Calculated properties

At the PBEsol level, orthorhombic GeO₂ [Pccn] shows an electron band mass of 0.40 mₑ.

According to AM05, demicheleite-(I) (BiSI) has an electron band mass of 0.32 mₑ.

At the PBE+D3 level, rock-salt SrS [Fm-3m] (6 GPa) shows an electron band mass of 0.42 mₑ.

At the PBEsol level, rhombohedral GaIn₆P₇ [R3m] shows an electron band mass of 0.06 mₑ.

At the PBE+D3(BJ) level, rhombohedral ZnMgNBr [R3m] (1.5 GPa) shows an electron band mass of 0.16 mₑ.

At the PBEsol level, tetragonal TaScBa₂O₆ [P4/mmm] (remark: doubtful) shows an electron band mass of 0.43 mₑ.

At the PBE level, orthorhombic NbScO₄ [Pmc2₁] shows an electron band mass of 2.75 mₑ.

At the r2SCAN level, monoclinic InYSc₄N₆ [Pm] shows an electron band mass of 0.31 mₑ.

At the PBEsol level, Ruddlesden–Popper Ti₃La₂Na₂O₁₀ shows an electron band mass of 0.58 mₑ.

According to PBEsol, monoclinic ordered Sn₀.₅Si₀.₅O₂ [P2₁/c] (under uniaxial strain of -1% in the [100] direction) has an electron band mass of 0.29 mₑ.

According to PBE, tetragonal ordered PbZr₀.₅Hf₀.₅O₃ [P4/mmm] (remark: doubtful) has an electron band mass of 0.28 mₑ.

According to GFN1-xTB (tight binding), orthorhombic ordered MoS₀.₅Se₁.₅ [Imm2] (+2% (010) biaxial strain) (remark: doubtful: it relaxed to a cell whose proportions differ from the given one's by over 8%) has an electron band mass of 0.86 mₑ.

At the r2SCAN level, Sc2CaHfO6 [R-3] (at 3 GPa) (remark: doubtful) shows an electron band mass of 1.43 mₑ.

According to MS2, TaNbO5 [Pmn21] has an electron band mass of 0.60 mₑ.

At the PBE level, monoclinic Ge₂Bi₂Te₅ [Cm] (remark: doubtful: the gap is so narrow that the bands may be inverted) shows an electron band mass of 0.10 mₑ.

According to rSCAN, trigonal ordered Cd₀.₅Mg₀.₅S₀.₅Se₀.₅ [P3m1] (+1% (11-20) biaxial strain) has an electron band mass of 0.19 mₑ.